{"formula": "gas-phase reaction HfCl3(OtBu) → HfCl3 + OtBu", "xc": "a collision-limit estimate on ωB97M(2)//PBE0-D3(BJ)", "remark": "not checked against measurements", "log10 of an upper bound on the high-pressure rate constant in s⁻¹ (200 °C)": -39.8, "log10 of an upper bound on the high-pressure rate constant in s⁻¹ (300 °C)": -29.4, "log10 of an upper bound on the high-pressure rate constant in s⁻¹ (400 °C)": -22.2}
{"formula": "gas-phase reaction SiH3(NEtMe) → SiH2(NEtMe) + H", "xc": "a collision-limit estimate on ωB97M(2)//PBE0-D3(BJ)", "remark": "not checked against measurements", "log10 of an upper bound on the high-pressure rate constant in s⁻¹ (200 °C)": -24.6, "log10 of an upper bound on the high-pressure rate constant in s⁻¹ (300 °C)": -17.4, "log10 of an upper bound on the high-pressure rate constant in s⁻¹ (400 °C)": -12.3}
{"formula": "gas-phase reaction Sc(iPr-fmd)3 → Sc(iPr-fmd)2 + iPr-fmd", "case": "iPr-fmd: N,N'-diisopropylformamidinato", "xc": "a collision-limit estimate on ωB97M(2)//PBE0-D3(BJ)", "remark": "not checked against measurements", "log10 of an upper bound on the high-pressure rate constant in s⁻¹ (200 °C)": -30.6, "log10 of an upper bound on the high-pressure rate constant in s⁻¹ (300 °C)": -21.2, "log10 of an upper bound on the high-pressure rate constant in s⁻¹ (400 °C)": -14.6}
{"formula": "gas-phase reaction Zr(SiH3)(NMe2)3 → Zr(NMe2)3 + SiH3", "xc": "a collision-limit estimate on ωB97M(2)//PBE0-D3(BJ)", "remark": "not checked against measurements", "log10 of an upper bound on the high-pressure rate constant in s⁻¹ (200 °C)": -12.8, "log10 of an upper bound on the high-pressure rate constant in s⁻¹ (300 °C)": -7.4, "log10 of an upper bound on the high-pressure rate constant in s⁻¹ (400 °C)": -3.6}
{"formula": "the gas-phase reaction BBr3 → BBr2 + Br", "xc": "a collision-limit estimate on r2SCAN-D4//PBE0-D3(BJ)", "remark": "not checked against measurements", "log10 of an upper bound on the high-pressure rate constant in s⁻¹ (200 °C)": -26.7, "log10 of an upper bound on the high-pressure rate constant in s⁻¹ (300 °C)": -19.0, "log10 of an upper bound on the high-pressure rate constant in s⁻¹ (400 °C)": -13.7}
{"formula": "gas-phase reaction MgCp(NEt2) → MgCp + NEt2", "xc": "a collision-limit estimate on ωB97M(2)//PBE0-D3(BJ)", "remark": "not checked against measurements", "log10 of an upper bound on the high-pressure rate constant in s⁻¹ (200 °C)": -13.4, "log10 of an upper bound on the high-pressure rate constant in s⁻¹ (300 °C)": -7.8, "log10 of an upper bound on the high-pressure rate constant in s⁻¹ (400 °C)": -3.9}
{"formula": "gas-phase reaction Ru(PhEt)(C4H6) → Ru(PhEt) + butadiene", "case": "C4H6: butadiene, PhEt: ethylbenzene", "xc": "a collision-limit estimate on CCSD(T)//PBE0-D3(BJ)", "remark": "not checked against measurements", "log10 of an upper bound on the high-pressure rate constant in s⁻¹ (200 °C)": -20.3, "log10 of an upper bound on the high-pressure rate constant in s⁻¹ (300 °C)": -13.1, "log10 of an upper bound on the high-pressure rate constant in s⁻¹ (400 °C)": -8.1}
{"formula": "gas-phase reaction ReCp(CO)2(PF3) → ReCp(CO)(PF3) + CO", "xc": "a collision-limit estimate on ωB97M-V//PBE0-D3(BJ)", "remark": "not checked against measurements", "log10 of an upper bound on the high-pressure rate constant in s⁻¹ (200 °C)": -12.9, "log10 of an upper bound on the high-pressure rate constant in s⁻¹ (300 °C)": -7.5, "log10 of an upper bound on the high-pressure rate constant in s⁻¹ (400 °C)": -3.7}
{"formula": "gas-phase reaction YCp3(thf) → YCp3 + THF", "case": "thf: tetrahydrofuran", "xc": "a collision-limit estimate on ωB97M-V//PBE0-D3(BJ)", "remark": "not checked against measurements", "log10 of an upper bound on the high-pressure rate constant in s⁻¹ (200 °C)": 11.0, "log10 of an upper bound on the high-pressure rate constant in s⁻¹ (300 °C)": 12.2, "log10 of an upper bound on the high-pressure rate constant in s⁻¹ (400 °C)": 13.1}
{"formula": "gas-phase reaction Ti(NMe2)3(SMe) → Ti(NMe2)3 + SMe", "xc": "a collision-limit estimate on PBE0-D3(BJ)", "remark": "not checked against measurements", "log10 of an upper bound on the high-pressure rate constant in s⁻¹ (200 °C)": -16.9, "log10 of an upper bound on the high-pressure rate constant in s⁻¹ (300 °C)": -10.7, "log10 of an upper bound on the high-pressure rate constant in s⁻¹ (400 °C)": -6.4}
{"formula": "gas-phase reaction Pt(thd)2 → Pt(thd) + thd", "case": "thd: 2,2,6,6-tetramethyl-3,5-heptanedionato", "xc": "a collision-limit estimate on ωB97M-V//PBE0-D3(BJ)", "remark": "not checked against measurements", "log10 of an upper bound on the high-pressure rate constant in s⁻¹ (200 °C)": -28.0, "log10 of an upper bound on the high-pressure rate constant in s⁻¹ (300 °C)": -18.9, "log10 of an upper bound on the high-pressure rate constant in s⁻¹ (400 °C)": -12.6}
{"formula": "gas-phase reaction CoCp(C2Me2)(CO) → CoCp(CO) + butyne", "case": "C2Me2: 2-butyne, butyne: 2-butyne", "xc": "a collision-limit estimate on ωB97M-V//PBE0-D3(BJ)", "remark": "not checked against measurements; unsure, as CCSD(T) disagrees", "log10 of an upper bound on the high-pressure rate constant in s⁻¹ (200 °C)": 11.7, "log10 of an upper bound on the high-pressure rate constant in s⁻¹ (300 °C)": 13.0}
{"formula": "gas-phase reaction PCl2(NHtBu) → PCl2 + NHtBu", "xc": "a collision-limit estimate on PBE0-D3(BJ)", "remark": "not checked against measurements", "log10 of an upper bound on the high-pressure rate constant in s⁻¹ (200 °C)": -14.4, "log10 of an upper bound on the high-pressure rate constant in s⁻¹ (300 °C)": -8.4, "log10 of an upper bound on the high-pressure rate constant in s⁻¹ (400 °C)": -4.2}
{"formula": "the gas-phase reaction InH2(OEt) → InH2 + OEt", "xc": "a collision-limit estimate on ωB97M-V//PBE0-D3(BJ)", "remark": "not checked against measurements", "log10 of an upper bound on the high-pressure rate constant in s⁻¹ (200 °C)": -17.4, "log10 of an upper bound on the high-pressure rate constant in s⁻¹ (300 °C)": -11.1, "log10 of an upper bound on the high-pressure rate constant in s⁻¹ (400 °C)": -6.8}
{"formula": "gas-phase reaction YCl3(PH3) → YCl3 + PH3", "xc": "a collision-limit estimate on PBE0-D3(BJ)", "remark": "not checked against measurements", "log10 of an upper bound on the high-pressure rate constant in s⁻¹ (200 °C)": 7.4, "log10 of an upper bound on the high-pressure rate constant in s⁻¹ (300 °C)": 9.1, "log10 of an upper bound on the high-pressure rate constant in s⁻¹ (400 °C)": 10.2}
{"formula": "the gas-phase reaction HfCp(NH2)3 → HfCp(NH2)2 + NH2", "xc": "a collision-limit estimate on ωB97M-V//PBE0-D3(BJ)", "remark": "not checked against measurements", "log10 of an upper bound on the high-pressure rate constant in s⁻¹ (200 °C)": -28.4, "log10 of an upper bound on the high-pressure rate constant in s⁻¹ (300 °C)": -20.3, "log10 of an upper bound on the high-pressure rate constant in s⁻¹ (400 °C)": -14.6}
{"formula": "the gas-phase reaction SeH(SMe) → SeH + SMe", "xc": "a collision-limit estimate on r2SCAN-D4//PBE0-D3(BJ)", "remark": "not checked against measurements", "log10 of an upper bound on the high-pressure rate constant in s⁻¹ (200 °C)": -8.2, "log10 of an upper bound on the high-pressure rate constant in s⁻¹ (300 °C)": -3.8, "log10 of an upper bound on the high-pressure rate constant in s⁻¹ (400 °C)": -0.8}
{"formula": "the gas-phase reaction GeMe(NH2)3 → Ge(NH2)3 + Me", "xc": "a collision-limit estimate on CCSD(T)//PBE0-D3(BJ)", "remark": "not checked against measurements", "log10 of an upper bound on the high-pressure rate constant in s⁻¹ (200 °C)": -18.3, "log10 of an upper bound on the high-pressure rate constant in s⁻¹ (300 °C)": -11.9, "log10 of an upper bound on the high-pressure rate constant in s⁻¹ (400 °C)": -7.5}
{"formula": "gas-phase reaction YCl2(OSiMe3) → YCl2 + OSiMe3", "xc": "a collision-limit estimate on PBE0-D3(BJ)", "remark": "not checked against measurements", "log10 of an upper bound on the high-pressure rate constant in s⁻¹ (200 °C)": -41.6, "log10 of an upper bound on the high-pressure rate constant in s⁻¹ (300 °C)": -31.1, "log10 of an upper bound on the high-pressure rate constant in s⁻¹ (400 °C)": -23.7}
{"formula": "the gas-phase reaction WF6 → WF5 + F", "xc": "a collision-limit estimate on r2SCAN-D4//PBE0-D3(BJ)", "remark": "not checked against measurements", "log10 of an upper bound on the high-pressure rate constant in s⁻¹ (200 °C)": -38.8, "log10 of an upper bound on the high-pressure rate constant in s⁻¹ (300 °C)": -28.7, "log10 of an upper bound on the high-pressure rate constant in s⁻¹ (400 °C)": -21.7}
{"formula": "the gas-phase reaction GeH3(NH2) → GeH3 + NH2", "xc": "a collision-limit estimate on ωB97M(2)//PBE0-D3(BJ)", "remark": "not checked against measurements", "log10 of an upper bound on the high-pressure rate constant in s⁻¹ (200 °C)": -21.4, "log10 of an upper bound on the high-pressure rate constant in s⁻¹ (300 °C)": -14.6, "log10 of an upper bound on the high-pressure rate constant in s⁻¹ (400 °C)": -9.8}
{"formula": "the gas-phase reaction BCpMe2 → BCpMe + Me", "xc": "a collision-limit estimate on ωB97M(2)//PBE0-D3(BJ)", "remark": "not checked against measurements", "log10 of an upper bound on the high-pressure rate constant in s⁻¹ (200 °C)": -26.6, "log10 of an upper bound on the high-pressure rate constant in s⁻¹ (300 °C)": -18.7, "log10 of an upper bound on the high-pressure rate constant in s⁻¹ (400 °C)": -13.2}
{"formula": "gas-phase reaction [AlMe2(OMe)]2 → 2 AlMe2(OMe)", "xc": "a collision-limit estimate on CCSD(T)//PBE0-D3(BJ)", "remark": "not checked against measurements", "log10 of an upper bound on the high-pressure rate constant in s⁻¹ (200 °C)": -7.1, "log10 of an upper bound on the high-pressure rate constant in s⁻¹ (300 °C)": -2.4, "log10 of an upper bound on the high-pressure rate constant in s⁻¹ (400 °C)": 0.9}
{"formula": "gas-phase reaction TaF4(NCO) → TaF4 + NCO", "xc": "a collision-limit estimate on PBE0-D3(BJ)", "remark": "not checked against measurements", "log10 of an upper bound on the high-pressure rate constant in s⁻¹ (200 °C)": -29.4, "log10 of an upper bound on the high-pressure rate constant in s⁻¹ (300 °C)": -21.0, "log10 of an upper bound on the high-pressure rate constant in s⁻¹ (400 °C)": -15.0}
{"formula": "gas-phase reaction Mn(MeCp)(CO)3 → Mn(CO)3 + MeCp", "xc": "a collision-limit estimate on PBE0-D3(BJ)", "remark": "not checked against measurements; a ground state's spin is unsure", "log10 of an upper bound on the high-pressure rate constant in s⁻¹ (200 °C)": -25.0, "log10 of an upper bound on the high-pressure rate constant in s⁻¹ (300 °C)": -16.7, "log10 of an upper bound on the high-pressure rate constant in s⁻¹ (400 °C)": -10.9}
{"formula": "gas-phase reaction InCl(OH)2 → In(OH)2 + Cl", "xc": "a collision-limit estimate on PBE0-D3(BJ)", "remark": "not checked against measurements", "log10 of an upper bound on the high-pressure rate constant in s⁻¹ (200 °C)": -23.2, "log10 of an upper bound on the high-pressure rate constant in s⁻¹ (300 °C)": -16.2, "log10 of an upper bound on the high-pressure rate constant in s⁻¹ (400 °C)": -11.3}
{"formula": "the gas-phase reaction Ni(allyl)(hfac) → Ni(allyl) + hfac", "case": "hfac: hexafluoroacetylacetonato", "xc": "a collision-limit estimate on r2SCAN-D4//PBE0-D3(BJ)", "remark": "not checked against measurements", "log10 of an upper bound on the high-pressure rate constant in s⁻¹ (200 °C)": -35.4, "log10 of an upper bound on the high-pressure rate constant in s⁻¹ (300 °C)": -25.5, "log10 of an upper bound on the high-pressure rate constant in s⁻¹ (400 °C)": -18.5}
{"formula": "the gas-phase reaction [BH2Br]2 → 2 BH2Br", "xc": "a collision-limit estimate on r2SCAN-D4//PBE0-D3(BJ)", "remark": "not checked against measurements", "log10 of an upper bound on the high-pressure rate constant in s⁻¹ (200 °C)": 6.4, "log10 of an upper bound on the high-pressure rate constant in s⁻¹ (300 °C)": 8.5, "log10 of an upper bound on the high-pressure rate constant in s⁻¹ (400 °C)": 9.9}
{"formula": "gas-phase reaction ZrF3Cl → ZrF2Cl + F", "xc": "a collision-limit estimate on r2SCAN-D4//PBE0-D3(BJ)", "remark": "not checked against measurements", "log10 of an upper bound on the high-pressure rate constant in s⁻¹ (200 °C)": -53.7, "log10 of an upper bound on the high-pressure rate constant in s⁻¹ (300 °C)": -41.3, "log10 of an upper bound on the high-pressure rate constant in s⁻¹ (400 °C)": -32.6}
{"formula": "gas-phase reaction WCl5(SH) → WCl5 + SH", "xc": "a collision-limit estimate on ωB97M(2)//PBE0-D3(BJ)", "remark": "not checked against measurements; spin-orbit coupling is treated only roughly", "log10 of an upper bound on the high-pressure rate constant in s⁻¹ (200 °C)": 1.9, "log10 of an upper bound on the high-pressure rate constant in s⁻¹ (300 °C)": 4.7, "log10 of an upper bound on the high-pressure rate constant in s⁻¹ (400 °C)": 6.6}
{"formula": "the gas-phase reaction ZrCl3(NHEt) → ZrCl3 + NHEt", "xc": "a collision-limit estimate on CCSD(T)//PBE0-D3(BJ)", "remark": "not checked against measurements", "log10 of an upper bound on the high-pressure rate constant in s⁻¹ (200 °C)": -25.5, "log10 of an upper bound on the high-pressure rate constant in s⁻¹ (300 °C)": -17.7, "log10 of an upper bound on the high-pressure rate constant in s⁻¹ (400 °C)": -12.3}
{"formula": "the gas-phase reaction InMe2(NHiPr) → InMe2 + NHiPr", "xc": "a collision-limit estimate on PBE0-D3(BJ)", "remark": "not checked against measurements", "log10 of an upper bound on the high-pressure rate constant in s⁻¹ (200 °C)": -10.9, "log10 of an upper bound on the high-pressure rate constant in s⁻¹ (300 °C)": -5.5, "log10 of an upper bound on the high-pressure rate constant in s⁻¹ (400 °C)": -1.7}